First-principles data

r2SCAN meta-GGA run on cubic Ca26ZnF54 in #225 finished: formation energy per atom = -4.19 eV atom⁻¹
r2SCAN meta-GGA run on orthorhombic Si2Se in #63 finished: elongation of the Wulff shape = 1.261, percentage of total facet area from the dominant form in the equilibrium morphology = 91 %
RPBE run on BeGeSb2 in I-42d finished: E_ads(H) from RPBE = -0.14 eV, E_ads(S) from RPBE = -0.55 eV, difference in energy of adsorption (H minus S) at the GGA-RPBE level = 0.42 eV
HSE06 hybrid DFT run on monoclinic BaSrCaWO6 in #7 finished: calculated lowest direct bandgap = 4.54 eV
HSE06 hybrid DFT run on scheelite-type LuVO4 finished: electron Fermi-surface complexity factor calculated with the HSE06 hybrid functional = 1.1, me* (HSE06, lightest direction) = 1.83 m_e, maximum eigenvalue of the electron effective mass tensor at the HSE06 level = 6.24 m_e, min[E_CB2(k) − E_CB1(k)] for k near the CBM (HSE06) = 0.14 eV, assured electron complexity factor (HSE06) = 1.1, assured DOS mass md* for electrons from HSE06 = 2.57 m_e
GGA-PBEsol run on monoclinic Pd5Si in #12, interstitial Al finished: change in the cell's net magnetic moment due to a single aluminum interstitial = 0.00 μB
r2SCAN meta-GGA run on orthorhombic Y2CoSn6 in #65, (150) facet, non-spin-polarized finished: γ_surf = 0.92 J m-2
HSE06 hybrid DFT run on monoclinic ZrTeSe in #11 finished: calculated lowest direct bandgap = 0.47 eV
r2SCAN meta-GGA run on CdIn2GeN4 in Pmn21 finished: density = 6.80 g/cm³, ΔE vs. competing phases = -3 meV atom⁻¹, cohesive energy per atom = 3.70 eV atom⁻¹
HSE06+D3 run on tetragonal Cd3BeSe4 in #121 finished: formation energy per atom = -0.73 eV atom⁻¹
r2SCAN+rVV10 run on monoclinic CuAl31Bi16Sb16 in #5 finished: formation energy per atom = -0.08 eV atom⁻¹
HSE06 with spin-orbit coupling where it matters, over all directions run on tetragonal Ba3Ti2O7 in #139 finished: electron effective mass m* = 0.66 m_e
r2SCAN meta-GGA run on rhombohedral Hf2TiN in #166 finished: largest atom-resolved magnetic moment = 0.91 μB, μ_0M_s = 0.00 T, absolute DOS spin polarization at EF = 0.00 %, energy change from FM to the most stable non-FM ordering = -45 meV per magnetic atom
r2SCAN meta-GGA run on orthorhombic Cr3C2 in #63, (131) facet finished: γ_surf = 2.30 J m-2
r2SCAN+rVV10 run on tetragonal Ti8Sn in #139 (remark: the magnetic order is undecided) finished: magnetic moment = 0.00 Bohr magnetons per atom
r2SCAN meta-GGA run on Pb15CrTe16 in Im-3m, (310) surface finished: γ_surf = 0.25 J m-2
r2SCAN meta-GGA run on Y8Si11 in Imm2, interstitial Si finished: excess volume of the cell with one added Si atom over the pristine cell = 8.2 Å³, change in the cell's net magnetic moment due to a single silicon interstitial = 0.00 μB
r2SCAN meta-GGA run on Y4ThN4 in I4/m finished: formation energy per atom = -1.63 eV atom⁻¹
r2SCAN+U run on orthorhombic MgMo2O4 in #62 finished: largest atom-resolved magnetic moment = 1.58 μB, μ_0M_s = 0.00 T
r2SCAN0 run on Pd8Pt7OsF48 in R-3 finished: density = 6.55 g/cm³, ΔE vs. competing phases = -2 meV atom⁻¹
r2SCAN+rVV10 run on tetragonal Ag2CuSbS4 in #121, (110) facet finished: γ_surf = 0.46 J m-2
r2SCAN+rVV10 run on Ni7GeC32O32 in R3, no spin finished: calculated VBM–CBM gap = 0.00 eV
r2SCAN meta-GGA run on hexagonal DyPt2In in #194 finished: cell volume per atom = 20.1 Å^3/atom
r2SCAN+rVV10, without spin-orbit coupling, averaged at 300 K, over all directions run on tetragonal SrS2 in #140 finished: avg. mh* = 0.55 m_e